{"compound": "Co₈Ga", "space_group": "No. 139", "system": "(001) slab, d_slab = 3.5 Å", "method": "PET-OMat-S (machine-learned potential)", "surface energy γ [J m-2]": 2.3}
{"compound": "Ga₂Ni₄SrY₂", "space_group": "No. 12", "system": "(001) slab, d_slab = 7.8 Å", "method": "r²SCAN+rVV10", "surface energy γ [J m-2]": 1.7}
{"compound": "Mg4AlSn", "space_group": "P4/mmm", "system": "(101) surface, 3.9 Å film", "method": "PET-MAD-S 1.6 (machine-learned potential)", "surface energy γ [J m-2]": 0.6}
{"compound": "HfN₂Zr", "space_group": "No. 59", "system": "(010) slab, d_slab = 4.5 Å", "method": "PBEsol", "surface energy γ [J m-2]": 1.7}
{"compound": "BiAlO3", "space_group": "Pnma", "system": "(100) surface, 10.8 Å film", "method": "r2SCAN", "surface energy γ [J m-2]": 1.1}
{"compound": "CoGaRuV", "space_group": "No. 216", "system": "(110) slab, d_slab = 4.1 Å", "method": "LDA", "remark": "doubtful: it includes the strain energy of another functional's geometry", "surface energy γ [J m-2]": 2.3}
{"compound": "Sr2Sb2Te", "space_group": "I4/mmm", "system": "(101) surface, 16.6 Å film", "method": "PBEsol+D3(BJ)", "remark": "doubtful: it includes the strain energy of another functional's geometry", "surface energy γ [J m-2]": 0.7}
{"compound": "HfTa2NbC4", "space_group": "R3m", "system": "(11-20) surface, 7.9 Å film", "method": "LDA", "remark": "doubtful: it includes the strain energy of another functional's geometry", "surface energy γ [J m-2]": 3.9}
{"compound": "Ba₅CaMg₄", "space_group": "No. 123", "system": "(101) slab, d_slab = 12.7 Å", "method": "PBEsol", "surface energy γ [J m-2]": 0.5}
{"compound": "LaNi₄Si₂", "space_group": "No. 140", "system": "(101) slab, d_slab = 10.3 Å", "method": "PET-OMat-S (machine-learned potential)", "surface energy γ [J m-2]": 1.4}
{"compound": "MgCu5", "space_group": "C2/m", "system": "(100) surface, 15.5 Å film", "method": "SG4", "remark": "doubtful: it includes the strain energy of another functional's geometry", "surface energy γ [J m-2]": 1.8}
{"compound": "Ni₃Sn₂", "space_group": "No. 166", "system": "(101̄1) slab, d_slab = 8.8 Å", "method": "LDA", "remark": "doubtful: it includes the strain energy of another functional's geometry", "surface energy γ [J m-2]": 1.4}